DFT results

Calculations on a Zn atom (bonded to 4 O; 3.18 Å from the defect) at interstitial H (charge -1; as H on metal; nearest metals In at 1.9 Å, In at 2.0 Å, Ga at 2.7 Å, In at 3.1 Å and Zn at 3.2 Å) in amorphous In-Ga-Zn oxide (In:Ga:Zn = 2:3:1) with LAK on r²SCAN geometries (remark: such values missed their lab check; a learned potential made the glass; usually not the lowest form at this charge; includes a lasting rearrangement of the glass) yield a quadrupole coupling C_Q of ⁶⁷Zn of 20.4 MHz.

With HSE06 on r²SCAN geometries, we obtain for a Zn atom (bonded to 4 O; 2.87 Å from the defect) at interstitial H (charge +1; as a hydroxyl; nearest metals Ga at 2.4 Å, Zn at 2.4 Å, Zn at 2.5 Å, Zn at 2.9 Å and Zn at 3.0 Å) in a-GaZnO (Ga:Zn = 1:2) (remark: such values missed their lab check; a learned potential made the glass; includes a lasting rearrangement of the glass) a quadrupole coupling C_Q of ⁶⁷Zn of 17.2 MHz.

Calculations on a Zn atom (bonded to 4 O; 2.93 Å from the defect) at an O vacancy holding one H (charge -1; as H on metal; the missing O was bonded to 3 In and 1 Zn; nearest metals In at 1.6 Å, In at 2.0 Å, Zn at 2.3 Å, In at 2.7 Å and In at 3.6 Å) in a-InZnO (In:Zn = 1:3) with HSE06 on r²SCAN geometries (remark: such values missed their lab check; a learned potential made the glass; it may ionize in a larger cell; metals trap two of the electrons, and in HSE06 such forms are almost never as stable as charge +1) yield a quadrupole coupling C_Q of ⁶⁷Zn of -23.7 MHz.

With r²SCAN, we obtain for a Zn atom (neighbours O at 1.92, 1.93 and 1.94 Å; H at 1.64 Å; nearest metal In at 2.92 Å; 1.64 Å from the defect) at an O vacancy holding one H (charge +1; as H on metal; the missing O was bonded to 2 In and 1 Zn; nearest metals Zn at 1.8 Å, In at 2.0 Å, In at 2.3 Å, In at 3.2 Å and Zn at 3.5 Å) in a-InZnO (In:Zn = 1:2) (remark: such values missed their lab check; a learned potential made the glass; the sign means little, as η is near 1) a quadrupole coupling C_Q of ⁶⁷Zn of -10.1 MHz and a field-gradient asymmetry η of 0.99.

Calculations on a Zn atom (bonded to 4 O; 3.39 Å from the defect) at interstitial H (charge -1; as a hydroxyl; nearest metals Zn at 2.4 Å, Zn at 2.5 Å, Zn at 2.5 Å, Zn at 2.8 Å and Zn at 3.1 Å) in a-GaZnO (Ga:Zn = 1:5) with LAK on r²SCAN geometries (remark: such values missed their lab check; a learned potential made the glass; it may ionize in a larger cell; metals trap two of the electrons, and in HSE06 such forms are almost never as stable as charge +1) yield a quadrupole coupling C_Q of ⁶⁷Zn of -17.6 MHz.

Calculations on a Zn atom (bonded to 4 O; 3.65 Å from the defect) at an O vacancy holding one H (charge +1; as H on metal; the missing O was bonded to 4 Zn; nearest metals Zn at 1.8 Å, Zn at 2.1 Å, Zn at 2.7 Å, Zn at 2.8 Å and Ga at 3.5 Å) in non-crystalline In–Ga–Zn oxide with [In]:[Ga]:[Zn] = 1:3:6 with LAK on r²SCAN geometries (remark: such values missed their lab check; a learned potential made the glass) yield a quadrupole coupling C_Q of ⁶⁷Zn of 25.6 MHz.

Calculations on a Zn atom (bonded to 4 O at 1.94 to 2.01 Å) in a-GaZnO (Ga:Zn = 2:1) (pristine structure from quench run 4) with LAK on r²SCAN geometries (remark: such values missed their lab check; a learned potential made the glass) yield a quadrupole coupling C_Q of ⁶⁷Zn of 9.1 MHz.

With r²SCAN, we obtain for a Zn atom (bonded to 4 O; to 5 O without the defect; 3.86 Å from the defect) at an O vacancy holding one H (charge -1; as H on metal; the missing O was bonded to 3 In and 1 Zn; nearest metals In at 2.0 Å, In at 2.1 Å, Zn at 2.4 Å, Zn at 3.2 Å and Zn at 3.2 Å) in non-crystalline In–Ga–Zn oxide with [In]:[Ga]:[Zn] = 2:1:3 (remark: such values missed their lab check; a learned potential made the glass; it may ionize in a larger cell; metals trap two of the electrons, and in HSE06 such forms are almost never as stable as charge +1; includes a lasting rearrangement of the glass) a quadrupole coupling C_Q of ⁶⁷Zn of 14.6 MHz and a field-gradient asymmetry η of 0.49.

With r²SCAN, we obtain for a Zn atom (bonded to 4 O; 3.87 Å from the defect) at interstitial H (charge +1; as a hydroxyl; nearest metals In at 2.7 Å, In at 2.8 Å, Zn at 2.9 Å, Zn at 2.9 Å and Ga at 3.1 Å) in non-crystalline In–Ga–Zn oxide with [In]:[Ga]:[Zn] = 1:1:2 (remark: such values missed their lab check; a learned potential made the glass) a quadrupole coupling C_Q of ⁶⁷Zn of 22.2 MHz and a field-gradient asymmetry η of 0.15.

Calculations on a Zn atom (bonded to 4 O at 1.96 to 2.03 Å) in a-GaZnO (Ga:Zn = 1:1) (pristine structure from quench run 3) with LAK on r²SCAN geometries (remark: such values missed their lab check; a learned potential made the glass) yield a quadrupole coupling C_Q of ⁶⁷Zn of -13.3 MHz.

With LAK on r²SCAN geometries, we obtain for a Zn atom (bonded to 4 O; 3.78 Å from the defect) at an O vacancy holding one H (charge +1; as H on metal; the missing O was bonded to 1 In and 3 Zn; nearest metals Zn at 1.8 Å, Zn at 1.8 Å, Zn at 2.0 Å, In at 2.4 Å and Ga at 3.6 Å) in non-crystalline In–Ga–Zn oxide with [In]:[Ga]:[Zn] = 1:1:4 (remark: such values missed their lab check; a learned potential made the glass) a quadrupole coupling C_Q of ⁶⁷Zn of -22.6 MHz.

With HSE06 on r²SCAN geometries, we obtain for a Zn atom (neighbours O at 1.90, 2.00, 2.01 and 2.08 Å; nearest metal Ga at 2.79 Å; 2.09 Å from the defect) at an O vacancy (charge +2; the missing O was bonded to 1 In and 2 Zn; nearest metals Zn at 2.0 Å, In at 2.0 Å, Zn at 2.1 Å, Ga at 3.5 Å and In at 3.7 Å) in non-crystalline In–Ga–Zn oxide with [In]:[Ga]:[Zn] = 1:2:1 (remark: such values missed their lab check; a learned potential made the glass; includes a lasting rearrangement of the glass) a quadrupole coupling C_Q of ⁶⁷Zn of 22.3 MHz and a field-gradient asymmetry η of 0.81.

Calculations on a Zn atom (bonded to 4 O at 1.91 to 2.15 Å) in non-crystalline In–Ga–Zn oxide with [In]:[Ga]:[Zn] = 5:1:6 (pristine structure from quench run 6) with LAK on r²SCAN geometries (remark: such values missed their lab check; a learned potential made the glass) yield a quadrupole coupling C_Q of ⁶⁷Zn of 27.3 MHz.

With LAK on r²SCAN geometries, we obtain for a Zn atom (with a share of the trapped electrons; neighbours O at 2.05, 2.08 and 2.34 Å; H at 2.16 Å; nearest metal Zn at 2.52 Å; 1.7 Å from the defect) at an O vacancy holding one H (charge -1; as H on metal; the missing O was bonded to 1 In and 3 Zn; nearest metals Zn at 1.7 Å, Zn at 1.9 Å, In at 2.1 Å, Zn at 2.6 Å and Zn at 2.9 Å) in a-InZnO (In:Zn = 1:5) (remark: such values missed their lab check; a learned potential made the glass; it may ionize in a larger cell; metals trap two of the electrons, and in HSE06 such forms are almost never as stable as charge +1; the sign means little, as η is near 1) a quadrupole coupling C_Q of ⁶⁷Zn of -20.2 MHz and a field-gradient asymmetry η of 0.88.

With LAK on r²SCAN geometries, we obtain for a Zn atom (bonded to 5 O; 3.12 Å from the defect) at interstitial H (charge -1; as H on metal; nearest metals Zn at 1.6 Å, In at 2.0 Å, Zn at 2.7 Å, Zn at 2.8 Å and Zn at 3.1 Å) in non-crystalline In–Ga–Zn oxide with [In]:[Ga]:[Zn] = 4:2:3 (remark: such values missed their lab check; a learned potential made the glass; usually not the lowest form at this charge; includes a lasting rearrangement of the glass; the sign means little, as η is near 1) a quadrupole coupling C_Q of ⁶⁷Zn of -14.3 MHz.

Calculations on a Zn atom (bonded to 5 O; 3.95 Å from the defect) at interstitial H (charge +1; as a hydroxyl; nearest metals Ga at 2.3 Å, Ga at 2.4 Å, Ga at 2.7 Å, Ga at 2.9 Å and Ga at 3.0 Å) in amorphous Ga-Zn oxide (Ga:Zn = 5:1) with HSE06 on r²SCAN geometries (remark: such values missed their lab check; a learned potential made the glass) yield a quadrupole coupling C_Q of ⁶⁷Zn of 15.6 MHz.

Calculations on a Zn atom (bonded to 4 O; 3.38 Å from the defect) at interstitial H (charge -1; as a hydroxyl; nearest metals In at 2.2 Å, In at 2.5 Å, Zn at 2.5 Å, In at 2.9 Å and Zn at 3.2 Å) in amorphous In-Zn oxide (In:Zn = 2:1) with HSE06 on r²SCAN geometries (remark: such values missed their lab check; a learned potential made the glass; it may ionize in a larger cell; metals trap two of the electrons, and in HSE06 such forms are almost never as stable as charge +1) yield a quadrupole coupling C_Q of ⁶⁷Zn of 21.7 MHz.

With r²SCAN with semicore states, we obtain for a Zn atom (bonded to 4 O at 1.89 to 2.00 Å) in a-InZnO (In:Zn = 1:1) (pristine structure from quench run 7) (remark: such values missed their lab check; a learned potential made the glass) a quadrupole coupling C_Q of ⁶⁷Zn of -21.9 MHz.

With r²SCAN with semicore states, we obtain for a Zn atom (bonded to 4 O at 1.94 to 2.04 Å) in a-InZnO (In:Zn = 5:1) (pristine structure from quench run 5) (remark: such values missed their lab check; a learned potential made the glass; the sign means little, as η is near 1) a quadrupole coupling C_Q of ⁶⁷Zn of -15.6 MHz.

Calculations on a Zn atom (bonded to 4 O; 2.73 Å from the defect) at an O vacancy holding one H (charge +1; as H on metal; the missing O was bonded to 2 Ga; nearest metals Ga at 1.8 Å, Ga at 2.4 Å, Zn at 2.7 Å, Ga at 2.9 Å and Zn at 3.0 Å) in non-crystalline In–Ga–Zn oxide with [In]:[Ga]:[Zn] = 1:4:1 with LAK on r²SCAN geometries (remark: such values missed their lab check; a learned potential made the glass) yield a quadrupole coupling C_Q of ⁶⁷Zn of -22.6 MHz.

With LAK on r²SCAN geometries, we obtain for a Zn atom (bonded to 6 O; 3.66 Å from the defect) at two interstitial H from a split H2 (charge 0; as one H on metal and a hydroxyl; the metals nearest to either H are Zn at 1.7 Å, In at 2.1 Å, Zn at 2.5 Å, Zn at 2.5 Å and In at 2.7 Å) in amorphous InGaZnO4 quenched at 270 K/ps (remark: such values missed their lab check; a learned potential made the glass) a quadrupole coupling C_Q of ⁶⁷Zn of 12.1 MHz.